First-principles data

* Ba3Sb2P4 (space group C2/c): DFT-r2SCAN mean distance between the antimony site and the 4 closest atoms 2.805 Å
* NbCu2 (space group No. 71): DFT-r2SCAN N(E) within ~0.2 eV of E_F 0.429 states/eV per atom, ⟨v_F⟩ 4.775 10⁵ m/s
* Na2CdPbO4 (space group P2/m): DFT-r2SCAN formation energy from the elements -1.46 eV atom⁻¹
* CrIr2Zn (space group P4/mmm): RPA@r²SCAN (remark: doubtful: it includes the strain energy of another functional's geometry) formation energy from the elements -0.24 eV atom⁻¹
* VAu4 (space group C2/m), +2% biaxial strain in the (100) plane: PBEsol+DMFT largest lasting magnetic moment of any d shell in the paramagnetic regime 2.871 μB, largest instantaneous d-electron local moment 3.161 μB
* Ta4SnC2As (space group P-6m2), +1.6% biaxial strain in the (0001) plane: HSE12s N(E) within ~0.2 eV of E_F 0.268 states/eV per atom, E_strained − E_unstrained 7.045 meV atom⁻¹, direction-averaged in-plane stress σ_ip (positive for tension) 5.003 GPa
* MgZrAu (space group No. 189), at the lattice parameters of MgZrPd: SevenNet-l3i5 (machine-learned potential) elastic tensor component C11 145.8 GPa, elastic tensor component C12 99.04 GPa, elastic tensor component C13 123.0 GPa, elastic tensor component C33 118.4 GPa, elastic tensor component C44 44.54 GPa
* Ag6Cu (space group No. 148): r²SCAN+rVV10 average volume per atom 16.2 Å³ per atom
* BaF2 (space group No. 194), under 8 GPa pressure: WC photon energy at which the absorption coefficient reaches 10 μm⁻¹ 7.162 eV, reflectance R at λ = 589 nm 7.404 %, index of refraction n for 589 nm light 1.748, extinction coefficient κ (λ = 589 nm) 0.000, index of refraction n for 193 nm light 2.030, extinction coefficient κ (λ = 193 nm) 0.000; vs measured: BaF2 (Fm-3m) at ambient pressure: refractive index = 1.49 (at 325 nm)
* Cr3FeCo4 (space group No. 139): DFT-PBEsol (remark: doubtful) incompressibility 256 GPa
* ZrPdHg2 (space group No. 123): DFT-r2SCAN unit cell dimension a 4.154 Å, unit-cell parameter c 4.605 Å, mass density 12.51 g/cm^3, average nearest-neighbor distance ⟨d_NN⟩ 2.937 Å
* SrCoGaO6 (space group No. 163): DFT-r2SCAN largest local spin magnetic moment μ_spin 1.392 μB, energy relative to the P312 ordering 0.302 meV atom⁻¹
* Cu4SrCS (space group No. 187): PET-MAD-S 1.6 (machine-learned potential) (remark: without LO-TO splitting) highest Γ-point phonon frequency 683 cm⁻¹
* CuNi2AuIn2 (space group Cmmm), on the lattice of PdNi2AuIn2: DFT-r2SCAN reflectance R at λ = 589 nm 58.63 %, index of refraction n for 589 nm light 2.343, extinction coefficient κ (λ = 589 nm) 3.388, index of refraction n for 193 nm light 1.046, extinction coefficient κ (λ = 193 nm) 1.794
* SnZrV2Se8 (space group No. 10), under 1 GPa pressure: HSE06+D3(BJ) magnetization M 0.17 μB/atom
* Ru5Mo3 (space group No. 123): DFT-HSE06 (remark: doubtful: the cell is unstable against strain in DFT) incompressibility 288 GPa
* CaLaCo4As4 (space group No. 123): SevenNet-0 (machine-learned potential) (remark: without LO-TO splitting) highest Γ-point phonon frequency 281 cm⁻¹
* Sr2Nb3O8 (space group No. 12): DFT-r2SCAN (remark: doubtful: a missing or small moment may come from starting with too little spin, or none) N(E) within ~0.4 eV of E_F 0.304 states/eV per atom
* AgAu4PbSn2 (space group No. 25): DFT-PBEsol mass density 13.28 g/cm^3, average nearest-neighbor distance ⟨d_NN⟩ 2.823 Å, unit cell dimension a 4.440 Å, lattice parameter b 6.859 Å, unit-cell parameter c 5.505 Å, mean distance between the lead site and the 12 closest atoms 3.290 Å
* Al2SSe2 (space group No. 9), under uniaxial strain of +1% in the [001] direction: DFT-PBEsol conduction-band effective mass 0.22 m_0
* Pr2O2S (space group No. 164), biaxial ε_∥ = +0.5%, (11-20) plane: MGGAC largest local spin magnetic moment μ_spin 1.859 μB
* YMn2Co2 (space group No. 139), biaxial ε_∥ = -1%, (110) plane: DFT-r2SCAN (remark: doubtful) strain perpendicular to the (110) plane 0.764 %
* Mo3IrPtAl3 (space group No. 146): HSE03 computed E_g 0.00 eV
* C5H5NSe3 (space group No. 2): rVV10 incompressibility 14 GPa